DFT results

crystal; symmetry; system; theory; remark; result
Si; -; Zn(Si)-Sb(Si); hybrid DFT (HSE06); -; "transition level ε(0/-) measured from the VBM 0.30 eV; transition level ε(0/-) measured down from the CBM 0.84 eV"
La3Co2Zn2(001) slab; C2/m; La termination above Zn; DFT (r2SCAN); -; work function 2.81 eV
rutile GeO2; P42/mnm; Si(Ge)-N(O); DFT (r2SCAN); "N_O–Si_Ge(+5) may not be converged; N_O(+5) can rearrange into a lower defect; N_O(+5) may not be converged; the host may rearrange around N_O(+5)"; E_b (energy released on pairing) for (N(O)-Si(Ge))^{•••••} from N(O)^{•••••} + Si(Ge)^{×} 1.95 eV
sinoite (Si2N2O); -; V(N)-F(O); hybrid DFT (HSE06); "F_O–v_N(0) can rearrange into a lower defect; F_O–v_N can rearrange into a lower defect"; "transition level ε(2+/0) measured from the VBM 2.15 eV; transition level ε(2+/0) measured down from the CBM 4.46 eV; transition level ε(0/-) measured from the VBM 4.63 eV; transition level ε(0/-) measured down from the CBM 1.98 eV"
Y3In5(111) slab; Cmcm; Y termination above Y and 2 In; DFT (r2SCAN); -; work function 3.58 eV
Zr5AlSn3(10-11) slab; P63/mcm; half a layer of Al termination above Zr; DFT (r2SCAN); -; work function 3.80 eV
Ag3BiO3; I41; V(O) defect, site 8b at 0.04 0.91 0.66; DD-RSH-CAM; -; "transition level ε(2+/+) measured from the VBM 1.22 eV; transition level ε(2+/+) measured down from the CBM 1.76 eV; transition level ε(+/0) measured from the VBM 1.25 eV; transition level ε(+/0) measured down from the CBM 1.72 eV"
alpha-Si3N4; P31c; Si-site vanadium, site 6c at 0.08 0.51 0; hybrid DFT (HSE06); -; "transition level ε(+/0) measured from the VBM 1.30 eV; transition level ε(+/0) measured down from the CBM 4.84 eV; transition level ε(0/-) measured from the VBM 2.69 eV; transition level ε(0/-) measured down from the CBM 3.44 eV; transition level ε(-/2-) measured from the VBM 5.58 eV; transition level ε(-/2-) measured down from the CBM 0.55 eV"
CuAu-I ordered InGaAs2; -; V(In)-V(As), an ordered alloy; hybrid DFT (HSE06); v_In can rearrange into a lower defect; "E_b (energy released on pairing) for (V(As)-V(In))^{•} from V(As)^{•} + V(In)^{×} 1.66 eV; E_b (energy released on pairing) for (V(As)-V(In))^{×} from V(As)^{•} + V(In)′ 1.63 eV"
Ba2MgC6O6N6; R-3; Mg(Ba) defect, in equilibrium with the phases into which the crystal would decompose; r²SCAN with HSE06 band edges; -; "formation energy (charge +1, Fermi level at VBM) 1.34 eV; formation energy (charge 0, Fermi level at VBM) 2.46 eV; formation energy (charge -1, Fermi level at VBM) 8.39 eV"
anatase TiO2; -; H(i)-N(O); hybrid DFT (HSE06); N_O–H_i(+6) may not be converged; E_b (energy released on pairing) for (N(O)-H(i))^{••••••} from N(O)^{•••••} + H(i)^{•} -0.17 eV
InAs; -; Mg(In) defect; r²SCAN+rVV10 with HSE06 band edges; -; "transition level ε(0/-) measured from the VBM 0.02 eV; transition level ε(0/-) measured down from the CBM 0.40 eV"